Computed values

SiO$_{2}$/4H-SiC(1$\bar{1}$00) interface, O atom (bonded to 3 Si at 1.75 to 1.80 Å; 4.4 Å from the defect's centre; 2.8 Å into the amorphous SiO2 from the interface) at an O vacancy (charge +2; 5.4 Å into the amorphous SiO2 from the interface) in a stack by r2SCAN ΔSCF on HSE06 geometries (remark: atoms' shifts narrowly missed their lab check; one small model of the interface) → O 1s BE shift (reference: mean peak position inside the amorphous SiO$_{2}$, defect absent) 2.89 eV
InGaZnO4 (R3m) with W on 4% of the In sites (4.9×10²⁰ cm⁻³), crystal with Ga and Zn in separate layers, periodic array of neutral dopants, at the undoped r2SCAN lattice, site symmetry 3m, no spin-orbit coupling by r2SCAN meta-GGA (remark: not checked against measurements; dopant states pin the Fermi level, so the carrier count is an estimate) → penetration of the Fermi level into the rigid conduction band of the undoped host filled with as many electrons 0.659 eV, electronic density of states at E$_{F}$ from the undoped band structure, rigidly filled with the same number of conduction electrons 9.7e+20 per eV per cm³